First-principles data

## cubic BaLaAl2O6 [Fm-3m], neutral oxygen vacancy, 40-atom cell, from the pure elements
r2SCAN+D3(BJ)-ATM results
E_f: 0.2 eV